Calculated properties

Within r2SCAN, Mg3NiIn3Ge2 [P-62m] is found to have a Ge 4s orbital occupancy per atom of 1.5, a centre of gravity of the occupied Ge 4s states with respect to the Fermi energy of -8.58 eV, a Ge 4p orbital occupancy per atom of 3.6 and a centre of gravity of the occupied Ge 4p states with respect to the Fermi energy of -2.93 eV.